First-principles data

an O-vacancy complex with 2 N in place of 2 neighboring O, near the interface between amorphous Al2O3 and the amorphous InGaZnO4 beneath it (0.2 Å deep in a-InGaZnO4, measured from interface 1) was studied in HISS (remark: one site in one model; one charge is only metastable; the defect moves or rebonds away from this site; includes a wider rearrangement of the stack; an unsure charge correction; the same calculation in HSE06 missed its lab check), where its (+4/+3) charge transition level above the a-InGaZnO4 VBM equals 3.71 eV.
V_O defect in the interface region of a-SiO2 on a-InGaZnO4, interface model 2 (5.7 Å deep in a-SiO2, measured from interface 1) was studied in hybrid DFT (HSE06) (remark: one site in one model; a metastable level; this method missed its lab check), where its (+1/0) charge transition level above the a-InGaZnO4 VBM equals 0.37 eV.